Calculated properties

Calculations on HfVSe4 (C2/m, #12) with PET-OMat-S (machine-learned potential) (remark: doubtful: it includes the strain energy of another functional's geometry) yield a ΔE_f of -0.94 eV atom⁻¹.